Calculated properties

Within DFT (r2SCAN), Al2HfPd4Zr (space group P-6m2) is found to have an interband ε_2 at 0.5 eV of 28, an interband ε_2 at 0.75 eV of 29, an interband ε_2 at 1 eV of 23, an interband ε_2 at 1.25 eV of 15, an interband ε_2 at 1.5 eV of 11 and an interband ε_2 at 2 eV of 8.5.